Formula  Case  Functional  Remark  ΔH relative to AbA BcB [meV per unit cell]  Interlayer spacing d (between the facing atomic planes) [Å]
a bilayer of MoSSe (S-Mo-Se from the bottom) on MoSSe (Se-Mo-S from the bottom) in AbA AbA stacking  under a vertical pressure of 1 GPa, sites lettered from the bottom, anions in capitals  rev-vdW-DF2  not checked against measurements; sensitive to the choice of valence shells  113.95  3.481